Crystal; Symmetry; Case; Method; Result
Ga5IrZr; P4/mmm; -; r²SCAN; bulk elastic modulus 124 GPa
ZnPtIrZr; I-4m2; Ir-193 Moessbauer spectrometry; r²SCAN; Ir isomer shift relative to Ir metal 0.20 mm/s
ZnRh2Co; Fm-3m; -; r2SCAN + SOC; "μ_orb of Co (spins ∥ a) 0.063 μB; μ_orb of Rh (spins ∥ a) 0.055 μB"
CsCl-type ZnPr; -; -; r²SCAN; "Drude plasma frequency 4.43 eV; root-mean-square Fermi velocity 4.26 ×10⁵ m/s; figure of merit ρ_0λ 12.8 ×10⁻¹⁶ Ω m²"